With r2SCAN+rVV10 with HSE06 band edges, we obtain for R-3c TeO3(0001) on P63/mmc WSe2(0001) a valence offset (film less substrate) of -3.19 eV and a conduction offset (film less substrate) of -1.46 eV. With r2SCAN+rVV10, we obtain for an Au (110) contact to ML PtTe2 a unrelaxed work of separation of 1.11 J/m², a spacing of 2.46 Å, a work function of the contact of 5.03 eV and a change of vacuum level on adding the sheet of -0.480 eV. With r2SCAN+rVV10, we obtain for tetragonal CuInSe2 (110) with a monoclinic NdS2 (100) overlayer a work of separation of 0.687 J/m², a shortest distance across of 2.28 Å and an interface dipole of -0.0775 eV. Calculations on P4mm BaTiO3(100) on Pnma BiCuS2(001) with r2SCAN+rVV10 yield a work of separation of 0.591 J/m², a shortest distance across of 1.93 Å and an interface dipole of -2.18 eV. Calculations on I4122 CdAs2(110) on C2/c Ta2O5(100) with r2SCAN+rVV10 yield a work of separation of 0.517 J/m², a shortest distance across of 2.33 Å and an interface dipole of 0.103 eV. Calculations on cubic Na (100) on a cubic UO3 (100) substrate with r2SCAN+rVV10 with HSE06 band edges (remark: this method failed a lab check: a barrier's change between two metals on one substrate) yield an electron barrier of 0.318 eV and a hole barrier of 2.02 eV. Calculations on cubic K2PtCl6 (100) with a hexagonal TaB2 (10-12) overlayer with r2SCAN+rVV10 (remark: this method failed a lab check: work of separation) yield a work of separation of 2.20 J/m². Calculations on α-quartz-type GaAsO4 (space group P3_121) with DFT-HSE06 yield a complexity factor of the electrons in HSE06 of 1, an electron mass in HSE06, in the lightest direction of 0.41 mₑ, an electron mass in HSE06, in the heaviest direction of 0.45 mₑ, a least vertical distance from the electrons' band to the next, near its edge, in HSE06 of 1.36 eV, an assured complexity factor of the electrons in HSE06 of 1 and an assured density-of-states mass of the electrons in HSE06 of 0.43 mₑ.